DFT results

H solute at the fcc Cu Σ3 (111)[1-10] STGB (coherent twin), interstitial dopant, areal concentration 1.51×10¹⁸ m⁻² by r²SCAN (remark: the solute's site lies off the boundary plane) => shortest H-Cu contact 1.82 angstrom, Bader partial charge on the H solute -0.28 e, normal expansion relative to the clean grain boundary 0.02 angstrom